Computed values

compound, space group, case, functional, remark, result
Mg₂AgZn₂Hg, C2/m, +0.75% biaxial strain in the (001) plane, hybrid DFT (HSE06), -, average DOS within approximately ±0.2 eV of the Fermi level 0.233 states/eV per atom; mean in-plane stress σ_∥ (positive = tensile) 1.072 GPa
MgScInS₄, Imma, -, DD-RSH-CAM, -, computed minimum direct band gap 2.127 eV
Li₂SrPbSb₂, P3̄m1, -, PBEsol+D3(BJ), -, atomic volume 24.3 Å³ per atom
In₂CuAu, Amm2, -, DFT-LDA, doubtful, mean Fermi speed 10.16 10⁵ m/s
Cu₂Te, P6₃/mmc, -, PET-OMAD-S (machine-learned potential), -, atomic volume 18.8 Å³ per atom
AgSbO₂, Pnma, -, DFT (PBEsol), -, atomic volume 16.5 Å³ per atom
Cs₃Ga₃Sb₂AsH₃, R3, -, hybrid DFT (HSE06), -, formation energy -0.40 eV/atom
Zr₃IrGa₅, P6̄2m, -, PET-OMat-S (machine-learned potential), -, formation energy -0.65 eV/atom